Simulation summary

Formula	Symmetry	Method	Remark	net magnetization [μB/atom]
Li₂SbBr₄	I4/mmm, No. 139	r2SCAN+rVV10	the magnetic order is undecided	0.0
SrTl₂Pb	P4/mmm, No. 123	r2SCAN	-	0.0